Computed values

Within HSE06+D3(BJ), BSF [P3m1, trigonal] (remark: doubtful: it includes the strain energy of another functional's geometry) is found to have a formation energy from the elements of -1.6 eV atom⁻¹.
AgCd₂GaTe₄ (silver cadmium gallium telluride) [Pmn2₁, orthorhombic] was studied in r2SCAN meta-GGA, where its formation energy from the elements equals -0.4 eV atom⁻¹.
Zr₂PtPdGe₂ (zirconium platinum palladium germanide) [P6̄m2, hexagonal] was studied in DFT-LDA (remark: doubtful: it includes the strain energy of another functional's geometry), where its formation energy from the elements equals -0.9 eV atom⁻¹.
KRb₂TlCl₆ (potassium rubidium thallium chloride) [R3̄, rhombohedral] was studied in PET-OMat-S (machine-learned potential), where its formation energy from the elements equals -1.7 eV atom⁻¹.